Calculated properties

compound, symmetry, system, functional, remark, result, observed
AuCu2Sn3, C2/m, -, LDA, -, volume 19.3 Å³ per atom, -
ThCr2Si2-type BaRu2As2(101) surface, -, film thickness 11.9 Å, GGA-PBE, -, work function 4.15 eV, -
ordered Sn0.25Si0.75, No. 31, -, GGA-PBEsol, -, energy of formation 0.09 eV per atom, -
PtNi3Al4, R3, "Ga substituting for Al (next to 6 Al, 6 Ni and 1 Pt), 25% Ga", PW91, -, density of states within about 0.4 eV of the Fermi level 0.283 states/eV per atom, -
Ga2S2Te, I41md, "neutral Ga interstitial, 30-atom cell, from the pure elements", LDA, doubtful: it includes the strain energy of another functional's geometry, defect formation energy 1.69 eV, -
In2GaAsSb2(010) surface, No. 44, film thickness 13.5 Å, HSE06, -, ionization potential 4.84 eV, -
HgMg4ZnS4Se2, No. 8, -, PW91, -, mean electron mass 0.21 electron masses, -
TaW2Si6, No. 12, "Sc replacing Ta, 1-in-5 replacement", r2SCAN+D3(BJ)-ATM, -, density of states within about 0.4 eV of the Fermi level 0.198 states/eV per atom, -
antifluorite Na2O, -, -, GGA-PBE, -, static permittivity 7.5, static permittivity 15 (at 450 MHz)
PbAl2HfO6, P-3m1, "(11-20) surface, 3.5 Å film", LDA, -, electron affinity 2.89 eV, -
Hg2SiO4, No. 70, "atomically thin sheet, thickness of 2 layers", PBE+D3(BJ), -, electron affinity 4.00 eV, -
SrCu2Sb2(100) surface, No. 129, film thickness 11.5 Å, GGA-PBE, -, surface energy 0.55 J/m², -
cubic Ti2C, -, -, vdW-DF-C09, -, density of states within about 0.4 eV of the Fermi level 0.522 states/eV per atom, -
TiTaGe2, No. 38, -, LDA, -, transverse speed of sound in a polycrystal 2.208 km/s; elastic Debye temperature 295.6 K, -
ZrV2N3, P-3m1, "(10-10) surface, 5.2 Å film", r²SCAN, -, density of states within about 0.2 eV of the Fermi level 0.448 states/eV per atom, -
delta-GaSe, P63mc, -, rev-vdW-DF2, -, lattice constant a 3.791 Å; lattice constant c 32.08 Å, "a = 3.755, c = 31.99 Å (δ, single crystal, X-ray diffraction)"